Calculated properties

Calculations on lutetium oxysulfide (space group P-3m1) with rev-vdW-DF2 yield a density of 8.92 g/cm³ and an energy above competing phases of -92 meV/atom. When Lu2O2S (P-3m1) is measured, the density is 9.02 g/cm³ (hexagonal). Calculations on Ga2Se5 (space group I4/m) with r2SCAN+D4 yield a density of 5.17 g/cm³ and an energy above competing phases of 43 meV/atom. Calculations on K2Cu2ThS4 (space group C2/m) with r2SCAN meta-GGA yield a density of 4.50 g/cm³, an energy above competing phases of 1 meV/atom and a cohesive energy of 4.45 eV/atom. With r2SCAN meta-GGA, we obtain for TcRu2RhB6 (space group P-6m2) a density of 8.25 g/cm³, an energy above competing phases of 31 meV/atom, a cohesive energy of 6.52 eV/atom and a states at Fermi level of 0.27 per eV per atom. With r2SCAN meta-GGA, we obtain for NbOsB2 (space group Amm2) a density of 11.95 g/cm³, an energy above competing phases of 203 meV/atom, a cohesive energy of 7.11 eV/atom and a states at Fermi level of 0.39 per eV per atom. With r2SCAN+rVV10, we obtain for Yb2CdSb2 (space group Cmc2_1) a density of 8.41 g/cm³, an energy above competing phases of 16 meV/atom, a cohesive energy of 3.20 eV/atom and a states at Fermi level of 0.25 per eV per atom. Calculations on BiAlCl6 (space group P-31c) with r2SCAN+rVV10 yield a density of 3.51 g/cm³, an energy above competing phases of 24 meV/atom and a cohesive energy of 3.28 eV/atom. Calculations on NiBe5B2 (space group I4/mcm) with r2SCAN meta-GGA yield a density of 3.16 g/cm³, an energy above competing phases of 254 meV/atom, a cohesive energy of 4.46 eV/atom and a states at Fermi level of 0.25 per eV per atom. Calculations on Ca3Ag3TlP2 (space group P-62m) with DFT (PBEsol) yield a density of 6.33 g/cm³ and a states at Fermi level of 0.30 per eV per atom. With r2SCAN meta-GGA, we obtain for NaCu2S2 (space group I4/mmm) a density of 4.09 g/cm³, an energy above competing phases of 51 meV/atom, a cohesive energy of 3.55 eV/atom and a states at Fermi level of 0.60 per eV per atom. With r2SCAN+rVV10, we obtain for RbICl (space group I4/mmm) a density of 3.51 g/cm³ and a cohesive energy of 2.71 eV/atom. Calculations on YAg2Si2 (space group I4/mmm) with r2SCAN meta-GGA yield a density of 6.52 g/cm³, an energy above competing phases of -19 meV/atom, a cohesive energy of 4.26 eV/atom and a states at Fermi level of 0.19 per eV per atom. With r2SCAN meta-GGA, we obtain for RhIrBe2 (space group Fm-3m) a density of 12.17 g/cm³, an energy above competing phases of 2 meV/atom, a cohesive energy of 5.65 eV/atom and a states at Fermi level of 0.64 per eV per atom. Calculations on Nb2PtAl (space group Fm-3m) with r2SCAN meta-GGA yield a density of 10.03 g/cm³, an energy above competing phases of 482 meV/atom, a cohesive energy of 5.71 eV/atom and a states at Fermi level of 1.19 per eV per atom. With r2SCAN+rVV10, we obtain for SrLaPtAs (space group R3m) a density of 7.13 g/cm³ and a cohesive energy of 5.08 eV/atom. With r2SCAN meta-GGA, we obtain for Na2LiPdH6 (space group Fm-3m) a density of 2.82 g/cm³, a cohesive energy of 2.43 eV/atom and a states at Fermi level of 0.231 per eV per atom.